{"compound": "ordered InP0.2As0.8", "space_group": "I-4m2, No. 119", "system": "+2.4% biaxial strain in the (001) plane", "method": "GFN1-xTB (tight binding)", "E(ε) − E(0) [meV/atom]": 4.807, "direction-averaged in-plane stress σip (positive for tension) [GPa]": 1.149}
{"compound": "BiGaO3", "space_group": "Pcca", "system": "-1.2% uniaxial strain along [001]", "method": "PET-OMAD-S (machine-learned potential)", "E(ε) − E(0) [meV/atom]": 0.371, "uniaxial stress (tension positive) [GPa]": -0.713}